1. hydroxylated (-111) face of monoclinic-phase HfO$_{2}$ bearing 2.3 terminal and 2.3 bridging OH groups per square nanometer, Sn atom (in C4H12N2Sn; bonded to 2 N, and to 2 O of the surface) of the adsorbed product of the step O-H* + O-Sn(NMe2)3* → (O)2Sn(NMe2)2* + HNMe2 (earlier: Sn(NMe2)4 binds at O-H and loses NMe2 as HNMe2), adsorbate coverage of 0.76 per nm²: HSE06 ΔSCF on r2SCAN+rVV10 geometries (remark: its lab check passed, but had no case like this; its calibration, in a metal, may not carry over; the product may have lower forms) binding energy E$_{b}$ of the tin 3d5/2 level with respect to the vacuum level of the surface without adsorbates (calibrated to one measured line) 492.01 eV
2. a shorted capacitor of polar (Pca21) HfO2 (111) between Ru(0001) electrodes, 6 cation planes thick, hcp Ru strained to fit the film, abrupt single-domain model, polarization counted from cubic fluorite, with 1/2 O added for each outermost cation at its top interface, polarized toward the top interface: TASK on r2SCAN+rVV10 geometries (remark: not checked against measurements) out-of-plane E-field in the film (negative if depolarizing) 4.3 MV/cm
3. the aqueous cleavage of the Sn-O bond of Sn(CH3)2(OH)-OSn(OH)2CH3 (a cluster model of a tin-oxo resist) by H3PO4, 3 further explicit waters, etchant at 1 mol/L, a path on which the metal first binds the new group: PBE0-D3(BJ)/SMD//B3LYP-D4 (remark: this method missed its lab check; the change with temperature is unreliable; rough, as its top isn't a saddle; the metal has fewer neighbors than in many solids, so may react far more easily than its film; the metal may hold too few waters; ωB97M-V's barriers on metals are below measured ones; forms with a further bridge, which can be much lower, were left out) log10(k$_{Eyring}$/s⁻¹) per bond at 80 °C with 1 mol/L etchant 8.4, log10(k$_{Eyring}$/s⁻¹) per bond at 160 °C with 1 mol/L etchant 9.5
4. pristine Cu(111), one impact of a neutral 50 eV Ar atom, 75° off-normal incidence, aimed along a line 1.76 Å from one top-layer Cu atom and 1.16 Å from another, substrate temperature 0 K, depths relative to the highest substrate atom, negative above it: r2SCAN molecular dynamics (remark: one trajectory, not a mean) shortest projectile–atom distance in the 26 fs snapshot 3.09 angstrom, shortest projectile–atom distance in the 30.1 fs snapshot 2.86 angstrom, shortest projectile–atom distance in the 59.8 fs snapshot 2.15 angstrom, shortest projectile–atom distance in the 67.6 fs snapshot 1.75 angstrom, shortest projectile–atom distance in the 85.8 fs snapshot 2.24 angstrom, shortest projectile–atom distance in the 115.8 fs snapshot 3.07 angstrom
5. Ge–O scission in SiGe oxide by F⁻(aq) (cluster model: Ge(OH)$_{3}$-OSiH$_{3}$), 2 added explicit waters, c(etchant) = 1 mol/L, along the associative path: DLPNO-CCSD(T)/CBS//B3LYP-D4 plus ωB97M-V/SMD solvation (remark: this method missed its lab check; the change with temperature is unreliable) log10(k$_{Eyring}$/s⁻¹) per bond at 80 °C with 1 mol/L etchant 4.1
6. Zr-O bond scission in Zr(OSiH$_{3}$)$_{2}$(OH)-OSiH$_{3}$ (Zr silicate cluster model) by H$_{2}$O$_{2}$ in water without O-O bond cleavage, 3 additional explicit water molecules, 1 M etchant, pathway in which the metal first binds the incoming group: ωB97M-V/C-PCM//B3LYP-D4 (remark: this method missed its lab check; the change with temperature is unreliable; the metal has fewer neighbors than in many solids, so may react far more easily than its film; the metal may hold too few waters; ωB97M-V's barriers on metals are below measured ones; forms with a further bridge, which can be much lower, were left out) log10(k$_{Eyring}$/s⁻¹) per bond at 80 °C with 1 mol/L etchant 4.6
7. a Ga vacancy with added H near the interface of amorphous SiO2 on β-Ga2O3(-201), 2.5 Å into the β-Ga2O3 from interface 1: r²SCAN (remark: one site in one model; includes a wider rearrangement of the stack; not checked against measurements) binding energy (positive if bound) relative to interstitial H 5.2 Å into the β-Ga2O3 (Fermi level at the VBM of β-Ga2O3) 0.39 eV
8. free-standing (001) slab of polar orthorhombic (Pca21) Hf$_{0.5}$Zr$_{0.5}$O$_{2}$ with 6 cation layers, c-axis polar, Hf and Zr planes alternating, (1×2) cell, 2 OH⁻ adsorbed at the positive polar face and 2 H⁺ at the negative polar face, 1 Sr substituted for Hf and 1 O vacancy in each 53 Å² cell, dopants in the first cation layer of the positive polar face: r2SCAN+rVV10 (remark: not checked against measurements; includes a lasting rearrangement of the host) mean change on doping in the bond vectors of cation layer 1, counted from the polarization's positive face 0.60 angstrom, mean change on doping in the bond vectors of cation layer 2, counted from the polarization's positive face 0.20 angstrom, mean change on doping in the bond vectors of cation layer 3, counted from the polarization's positive face 0.07 angstrom, mean change on doping in the bond vectors of cation layer 4, counted from the polarization's positive face 0.02 angstrom, mean change on doping in the bond vectors of cation layer 5, counted from the polarization's positive face 0.01 angstrom, mean change on doping in the bond vectors of cation layer 6, counted from the polarization's positive face 0.00 angstrom
9. Si–N bond cleavage by F⁻ in the silicon nitride cluster model Si(NH$_{2}$)$_{3}$-NH$_{2}$ in aqueous solution, 2 added explicit waters, c(etchant) = 1 mol/L, along the associative path: LC-ωPBE-D3(BJ)/SMD//B3LYP-D4 (remark: this method missed its lab check; ωB97M-V's Si-N barriers are far below those from measured etch rates) Δ‡G at 25 °C (greatest increase from the reactants or any preceding local minimum) 74.3 kJ/mol, log10(k$_{Eyring}$/s⁻¹) per bond at 25 °C with 1 mol/L etchant -0.2
10. wurtzite GaN, V$_{\mathrm{Ga}}$–Sn$_{\mathrm{Ga}}$ complex, charge 0, spin 1, about Cs symmetry, nucleus: Ga with 4 N at 1.92 to 1.95 Å, 1.93 Å from the atom with the most spin, mean of 2 alike: PBEsol on HSE06 geometries ⁶⁹Ga quadrupole coupling constant 7.91 MHz, spin-up minus spin-down electron count in the atom's Voronoi cell 0.000 electrons
11. NbAl3 (I4/mmm), In migration by the vacancy mechanism, on Al's site, paired with a vacancy of Al: RPBE on r2SCAN geometries (remark: the same calculation in r2SCAN missed its lab check) activation energy of diffusion at a fixed vacancy concentration 0.72 eV
12. a free-standing (101) film of 6 cation layers cut from tetragonal (P42/nmc) Hf0.5Zr0.5O2, indexed on a 3.6 × 3.6 × 5.2 Å cell, Hf and Zr in alternate planes, with 2 H2O taken up on each face, doped with 1 Si for Hf per 45 Å² cell, dopants in the outermost cation layer at the face with the higher vacuum level before doping: r2SCAN+rVV10 (remark: not checked against measurements; sensitive to the arrangement of H) doping-induced change in the vacuum-level step (face with the higher undoped vacuum level minus face with the lower) -0.21 eV
13. cubic AlSb, H$_{\mathrm{Sb}}$, q = 0, H displaced into an interstitial–vacancy-like geometry, n$_{def}$ = 1 × 10²⁰ cm⁻³: PBEsol (partly with r2SCAN force constants) + T-matrix and Boltzmann transport (remark: the same calculation in r2SCAN missed its lab check; rough, as an atom is too loosely held to be harmonic) phonon thermal conductivity k$_{ph}$ at 300 K for a Casimir length of 20 nm 2.68 W/(m K), phonon thermal conductivity k$_{ph}$ at 300 K for a Casimir length of 100 nm 3.82 W/(m K), phonon thermal conductivity k$_{ph}$ at 300 K for a Casimir length of 1000 nm 4.65 W/(m K)
14. elementary step AlH$_{3}$* → AlH$_{2}$* + H* on the Al/Cu-terminated θ-CuAl$_{2}$(101) surface: optB88-vdW//rev-vdW-DF2 (remark: this method puts whole depositions too far uphill) energy of reaction with all species adsorbed separately -0.04 eV
15. wurtzite AlN (P6$_{3}$mc, No. 186), V$_{\mathrm{Al}}$–Sc$_{\mathrm{Al}}$ complex, M$_{tot}$ = 1 μ_B at q = -2, M$_{tot}$ = 0 μ_B at q = -3, metastable state at q = -2: HSE (−3/−2) level relative to the valence band maximum 2.75 eV, (−3/−2) level's depth below the conduction band minimum 2.84 eV
16. Si(100)-(2×1), with one F on each dimer atom, Zr atom (bonded to 3 N and 5 C, and to F of the surface) of intact adsorbed ZrCp(NMe2)3, coverage 0.85 per nm²: r2SCAN ΔSCF on r2SCAN+rVV10 geometries (remark: not checked against measurements; at best metastable, as a reacted form is lower; less sure for a transition metal in a compound) Zr 3d5/2 CLS relative to gas-phase ZrCp(NMe2)3 reference (Zr bonded to 3 N and 5 C) 1.33 eV, initial-state part of the Zr 3d5/2 shift (relative to Zr bonded to 3 N and 5 C in gaseous ZrCp(NMe2)3) 2.40 eV, final-state (screening) part of the Zr 3d5/2 shift (relative to Zr bonded to 3 N and 5 C in gaseous ZrCp(NMe2)3) -1.07 eV
17. Ge–O bond cleavage in Ge(OH)$_{3}$-OSiH$_{3}$ (a cluster model of SiGe oxide) by aqueous OH⁻, 2 added explicit waters, c(etchant) = 1 mol/L, along the associative path: B3LYP-D4/C-PCM (remark: this method missed its lab check) G(top) − G(bottom) at 25 °C for the two points that set the ωB97M-V barrier 42.4 kJ/mol
18. the aqueous cleavage of the Si-C bond of Si(OH)3-C6H5 (a cluster model of a low-k film, as made or after a plasma) by water, 3 further explicit waters, in pure water, direct path with no adduct: ωB97M-V/C-PCM//B3LYP-D4 (remark: this method missed its lab check) complexation free energy at 25 °C (reactant complex minus separated reactants) 10.2 kJ/mol, Gibbs energy barrier ΔG‡ from separated reactants, Si-O forming and Si-C breaking with 4 H transfers, 25 °C 171.4 kJ/mol, free energy of the product complex with respect to the isolated reactants at 25 °C -76.3 kJ/mol
19. pristine Al(111) surface, reaction Pt(MeCp)Me3 → Pt(MeCp)Me2* + Me* (dissociative adsorption), surface supercell of 1.10 nm²: RPBE//r2SCAN+rVV10 (remark: r2SCAN+rVV10 missed its lab check on barriers; a barrierless path may exist; a higher saddle may lie on the way; a lower path may exist) activation barrier from the adsorbed state 0.15 eV, transition-state energy relative to the separated reactants 0.65 eV, overall energy barrier (largest rise from any state to a later one) 0.65 eV
20. 4H-SiC, V$_{\mathrm{C}}$–F$_{\mathrm{C}}$ complex, C(k) and C(k) sites, total magnetization 1 μ_B (q = +2) and 0 μ_B (q = +1), metastable structure at q = +1: r²SCAN (remark: such values missed their lab check) full width at half maximum of the emission band at 0 K for electron capture at charge +2 0.40 eV, emission FWHM at 0 K for hole capture in charge state +1 0.37 eV
21. layered hexagonal AlN alloyed with In and Y (16.7% and 16.7% of the cation sublattice, respectively), flat layers imposed, cell and ions relaxed to zero stress, single Al$_{32}$In$_{8}$Y$_{8}$N$_{48}$ SQS cell: r²SCAN (remark: not checked against measurements) lattice constant a 3.477 angstrom, unit-cell dimension along the c axis 4.518 angstrom
22. O-segregated Cu(111)/Mo(110) coincidence interface, areal solute density 1/1.11 nm⁻², commensurate 10:8 surface cells, θ = 5.3°, ε(Mo) = 0.3%, -1.7%: RPBE (remark: the same calculation in r2SCAN missed its lab check; an idealized interface, with no sites tried inside the Mo; the conductor would break within itself first) Rice-Wang strengthening energy per solute atom (positive = strengthening, negative = embrittling), solute remaining on the Cu surface -0.18 eV
23. decomposition of surface-bound HCOOH to surface-bound COOH and H on Ir(111) with 7.8 coadsorbed CO per nm², A = 1.03 nm²: harmonic transition-state theory on rev-vdW-DF2 (remark: this method missed its lab check on clean surfaces' barriers; the layer rearranges into a higher form than its reference, and a lower one may exist; the saddle is mainly another motion than the bond's breaking) log10(k$_{f}$/s⁻¹) at 200 °C 5.1, log10(k$_{f}$/s⁻¹) at 300 °C 6.4, log10(k$_{f}$/s⁻¹) at 400 °C 7.3, log10 of the reverse rate constant in s⁻¹ at 300 °C, per site at unit coverages 3.7
24. TiSi (Pnma, No. 62), free-standing [001] nanowire (d = 1.06 nm), periodic Ti$_{15}$Si$_{15}$ cell of 30 atoms, current parallel to the wire, at 300 K: RPBE on rescaled r2SCAN geometries (remark: not checked against measurements) conductance in the ballistic limit 3.00 G₀, ballistic conductance per unit area 0.257 ×10¹⁵ S/m², area-normalized ballistic conductance relative to bulk 1.09, conductivity normalised by its bulk value at the same constant τ 0.394, relative contribution of the majority spin channel to the total ballistic conductance 42 %